DFT results

[PBEsol on HSE06 geometries] AlN (aluminium nitride), Si_{Al}–Vac_{N} complex, charge -3, spin 1/2, about Cs symmetry, nucleus: Al with 3 N at 1.91 to 1.93 Å and 1 Si at 2.33 Å, 2.33 Å from the atom with the most spin, mean of 2 alike (remark: the isotropic part lacks core polarization): isotropic hyperfine parameter a for ²⁷Al = 88.8 MHz, b(²⁷Al) = (A∥ − A_iso)/2 = 8.04 MHz
[HSE06 on r2SCAN geometries] interstitial Zn in amorphous Ta3N5, midgap Fermi level (remark: not checked against measurements; a learned potential made the glass): preferred charge state = 2 e
[HSE06-D3(BJ)//r2SCAN+rVV10] α-cristobalite SiO2(101) slab with 4.9 single Si–OH groups per square nanometer of surface, reaction O-InMe2* + H2O2 → O-InMe(OMe)* + H2O (oxidant's insertion; following O-H* + InMe3 → O-InMe2* + CH4; the grafted In is bonded to one O and one OH of the surface), cell area 1.63 nm² (remark: not checked against measurements; other bonds change too): reaction energy after byproduct desorption, relative to the separated reactants = -2.75 eV, reaction energy ΔE from non-interacting reactants to adsorbed products, desorption not included = -3.26 eV, desorption energy of the gaseous byproduct = 0.52 eV
[HSE06 ΔSCF] a-HfO2 on a-Al2O3, Al atom (bonded to 5 O at 1.71 to 2.08 Å; 3.2 Å from the defect's centre; 0.8 Å into the amorphous Al2O3 from the interface) at an O vacancy (charge +2; 0.1 Å into the amorphous Al2O3 from the interface) in a stack (remark: atoms' shifts narrowly missed their lab check; one small model of the interface; includes a wider rearrangement of the stack; atoms move off their sites; a lower structure may be missing; the frozen core made Al's shifts 12% off in test molecules): Al 2p core-level shift relative to the same atom in the defect-free structure = 0.29 eV
[r2SCAN with a full core hole] non-crystalline In-Ga oxide of metal composition In:Ga = 1:5, O atom (of a hydroxyl; neighbours Ga at 1.84 Å (which has 4 O), Ga at 1.89 Å (5 O); H at 1.027 Å; 1.03 Å from the defect) at interstitial H (charge +1; as a hydroxyl; nearest metals Ga at 2.3 Å, Ga at 2.5 Å, In at 2.8 Å, Ga at 2.8 Å and In at 3.3 Å) (remark: such values missed their lab check; a learned potential made the glass; includes a lasting rearrangement of the glass): O K-edge XAS onset shift vs. the same atom in the defect-free structure = 0.69 eV, O K-edge XAS centroid shift vs. the same atom in the defect-free structure = 1.33 eV
[r2SCAN+rVV10//rev-vdW-DF2] reaction SiH2Cl2* → SiH2Cl* + Cl* on Ni/Si-terminated NiSi(111) precovered with 1.9 (Cp) per nm², supercell area of 1.54 nm² (remark: the same calculation in rev-vdW-DF2 missed its lab check on clean surfaces' barriers; an adsorbed state may be short-lived; getting through the layer probably has a higher barrier; only an estimate, as no saddle converged; the top lies below the separated reactants or products): Ea from the adsorbed reactant = -0.03 eV
[r²SCAN] bixbyite In2O3 [Ia-3], Mg on In's site next to N on O's site, charge +2, C1 symmetry, local vibrational mode: the highest of 2, mainly a stretch of O-N (remark: its lab check passed, but had no case like this): harmonic frequency = 1401 cm⁻¹, harmonic wavenumber after ¹⁴N → ¹⁵N isotopic substitution at the defect N atom = 1376 cm⁻¹, harmonic vibrational frequency with ¹⁸O substituted for ¹⁶O at an O site 1.26 Å from the defect N atom = 1365 cm⁻¹
[r2SCAN+rVV10 on rescaled rev-vdW-DF2 geometries] Zn_Ti in TiSi(210) (Si/Ti-terminated, site depth 0.8 Å), cell axes ordered b < c < a (remark: the same calculation in rev-vdW-DF2 missed its lab check on pure metals): Zn_Ti defect formation energy with chemical potentials from solid Zn and solid Ti = 2.24 eV, impurity segregation energy, E(this site) − E(same site type 5.1 Å deep) = -1.12 eV
[r2SCAN+rVV10] antipolar orthorhombic (Pbca) HfO2 with Sc on 12.5% of the cation sites and Mo on 6.25% of the cation sites, stress-free, one quasi-random Hf26Sc4Mo2O64 cell: ECN(Sc) = 6.7, average bond length of Sc = 2.159 Å, ECN(Hf) = 6.7, average bond length of Hf = 2.128 Å, ECN(Mo) = 6.0, average bond length of Mo = 1.953 Å
[LAK on r2SCAN geometries] amorphous In-Ga-Zn oxide (In:Ga:Zn = 1:4:1), Ga atom (bonded to 4 O at 1.84 to 1.88 Å), defect-free, quenched sample 8 (remark: such values missed their lab check; a learned potential made the glass): ⁷¹Ga C_Q = 19.5 MHz
[HSE06] c-boron nitride, Ti_{B}, charge -1, spin 1, about Td symmetry, nucleus: B with 4 N at 1.53 to 1.57 Å, 5.13 Å from the atom with the most spin, mean of 12 alike (remark: in a test radical the isotropic part was over 25% off the all-electron value): smallest-magnitude principal value of the ¹¹B hyperfine tensor = 0.03 MHz, ¹¹B principal hyperfine component A2 (intermediate in magnitude) = 0.16 MHz, boron-11 HFC principal value (largest in magnitude) = 0.56 MHz, core contribution to A_iso(¹¹B) = -0.02 MHz
[r²SCAN] non-crystalline In-Zn oxide of metal composition In:Zn = 1:2, O atom (bonded to 2 In and 2 Zn; 3.92 Å from the defect) at an O vacancy (charge 0; the missing O was bonded to 5 Zn; nearest metals Zn at 1.7 Å, Zn at 1.8 Å, Zn at 2.0 Å, Zn at 2.1 Å and Zn at 2.5 Å) (remark: not checked against measurements; a learned potential made the glass; it may ionize in a larger cell; with the core hole its sign may differ): initial-state contribution to the O 1s binding energy shift from the average over O atoms in the defect-free film = 0.04 eV, initial-state ΔBE(O 1s) vs. the same atom without the defect = -0.20 eV
[rev-vdW-DF2] TaF* → Ta* + F* on TaSi2(10-12), Si termination, SiCl precoverage 2.6 nm⁻², supercell area of 1.53 nm² (remark: this method missed its lab check on clean surfaces' barriers): Ea from the adsorbed reactant = 1.60 eV, Ea,rev (from separately adsorbed products) = 0.20 eV, transition-state destabilisation relative to the clean surface, both energies referenced to the gas (positive = less stable) = -0.10 eV
[rev-vdW-DF2] unfunctionalized RuO2(110), ordered monolayer of the phosphonic acid C6H7O3P (R-PO(OH)2 → RPO3H* + H*, R = phenyl, H* on a surface anion), areal density 5.1 nm⁻², 2-molecule supercell (remark: this kind of calculation missed its lab check; r2SCAN+rVV10's magnetism here may be an artefact; not every molecule is bonded to the surface; protons moved, so the layer isn't quite the equation's product; without spin, though the layer may be magnetic): film thickness from the topmost atom of the uncoated substrate to the topmost atom of the monolayer, ignoring hydrogen = 6.7 Å
[r²SCAN] cubic CaF2 (calcium difluoride) [No. 225], La_{Ca}–O_{F} complex, charge 0, C3v symmetry, atom: the defect's O, with 1 La, 3 Ca and 6 F as neighbours: largest principal self-force constant with all other atoms frozen = 14.9 eV/Å², intermediate principal value of the onsite force-constant tensor Φii (all other atoms clamped) = 8.22 eV/Å², lowest eigenvalue of the single-atom Hessian (all other atoms frozen) = 8.21 eV/Å²
[LDA] BaZrO3 (perovskite, 8 f.u.) with Zn-for-Zr substitution (×1) and O vacancy (×1), lowest-energy config. found, stress = 0, SG Cm, pseudocubic a ≤ b ≤ c (remark: the same calculation in r2SCAN+rVV10 missed its lab check; the cell is polar, so this may be a frozen ferroelectric's response): soft-mode frequency along the a axis = 203 cm⁻¹, wavenumber of the soft transverse optical phonon polarised along b = 203 cm⁻¹, wavenumber of the soft transverse optical phonon polarised along c = 85 cm⁻¹, fraction of the a-axis ionic permittivity due to the soft mode = 0.13, soft-mode fraction of the ionic dielectric constant along b = 0.13, relative weight of the soft mode in the phonon part of the permittivity (E ∥ c) = 0.11
[ωB97M-V/C-PCM//B3LYP-D4] aqueous cleavage of the Si-O bond of Si(OH)3-OH by F⁻ with NH4⁺, reactants plus 3 explicit H2O, preformed etchant complex conc. 1 M, associative mechanism, alt. to lowest path found (remark: this method missed its lab check; a structure keeps a stray imaginary mode): largest free energy barrier at 25 °C measured from the reactants or any preceding minimum = 47.2 kJ/mol
[HSE06 on r2SCAN+rVV10 geometries] tetragonal (P42/nmc) Hf0.25Zr0.75O2 with Al on 6.25% of the cation sites and compensating vacancies on 1.56% of the O sites, stress-free, one quasi-random Zr23Hf7Al2O63 cell (remark: not checked against measurements): HOMO energy relative to the polar Pca2_1 phase, anion-aligned = -0.13 eV, CBO with respect to the polar Pca21 phase, aligned at the anions = 0.18 eV
[harmonic transition-state theory on rev-vdW-DF2] reaction MoO2(acac)2* → MoO2(acac)* + acac* on Mo(110) precovered with 1.1 acac per nm², 1.75 nm² cell, acac: acetylacetonate (remark: this method missed its lab check on clean surfaces' barriers; the program warned about an electronic state; the barrier may be far too high, as the path may not begin at the reactant's lowest pose; the search may have missed a lower arrangement of the layer; may be too fast, as any rise to the separated fragments isn't counted): log10 k_fwd (s⁻¹) at 200 °C = 7.1, log10 k_fwd (s⁻¹) at 300 °C = 8.1, log10 k_fwd (s⁻¹) at 400 °C = 8.9
[r2SCAN + harmonic transition-state theory] Si₂Ge≡Si• centre near the interface of SiO2 on Si0.5Ge0.5(001) pseudomorphically strained to Si, 0.8 Å into the Si0.5Ge0.5 from interface 2, total charge 0, reaction: Si• + NH3 → Si-NH2 + H (remark: one path at one site in one model; the bonds that change differ from those named; the released atom ends up bonded, not free; only H's modes are counted; no tunnelling; not checked against measurements): H/D KIE for the forward step at 125 °C = 6.2, H/D KIE for the forward step at 400 °C = 2.9, reverse H/D kinetic isotope effect at 125 °C = 2.4, reverse H/D kinetic isotope effect at 400 °C = 1.8
[r2SCAN+rVV10] GaF3(01-12) slab at its fivefold-coordinated site, ligand transfer F* + GeCl4 → Cl* + GeFCl3, which hands Cl to a top Ga atom (originally bonded to 5 F), 2.01 nm² supercell (remark: not checked against measurements; the ligand ends on another atom): reaction energy ΔE = E(separated products) − E(separated reactants) = -0.14 eV, desorption energy of the product molecule = 0.69 eV
[HSE06 on r2SCAN geometries] non-crystalline In-Zn oxide of metal composition In:Zn = 2:1, Zn atom (with a share of the trapped electrons; neighbours O at 2.01, 2.04 and 2.09 Å; nearest metal In at 2.84 Å; 1.75 Å from the defect) at an O vacancy holding one H (charge -1; as H on metal; the missing O was bonded to 2 In and 2 Zn; nearest metals Zn at 1.8 Å, In at 1.8 Å, Zn at 2.3 Å, In at 2.3 Å and Zn at 3.3 Å) (remark: such values missed their lab check; a learned potential made the glass; the structure isn't a minimum in HSE06; it may ionize in a larger cell; metals trap two of the electrons, and in HSE06 such forms are almost never as stable as charge +1): ⁶⁷Zn quadrupolar coupling constant C_Q = 23.6 MHz, asymmetry parameter η of the electric field gradient tensor = 0.65
[rev-vdW-DF2] CO/Ir(211) with 9.1 CO nm⁻² preadsorbed, supercell area of 1.09 nm²: Bader net charge Q_ads = -0.13 e, work function change upon adsorption, ΔΦ = 0.03 eV, highest adsorbate normal-mode frequency (harmonic approximation) = 1988 cm⁻¹
[r²SCAN] non-crystalline Ga-Zn oxide of metal composition Ga:Zn = 1:1, Ga atom (bonded to 4 O; 2.62 Å from the defect) at interstitial H (charge -1; as a hydroxyl; nearest metals Zn at 2.5 Å, Ga at 2.6 Å, Ga at 2.6 Å, Zn at 2.7 Å and Zn at 2.9 Å) (remark: such values missed their lab check; a learned potential made the glass; metals trap two of the electrons): ⁷¹Ga C_Q = -17.0 MHz, asymmetry parameter η of the electric field gradient tensor = 0.81